DFT results

Calculations on Heusler InAu2Gd with r2SCAN yield a states at the Fermi level of 0.41 per eV per atom. With r2SCAN, we obtain for monoclinic Ti2Sc4C3S3 [C2/c] a states at the Fermi level of 0.33 per eV per atom.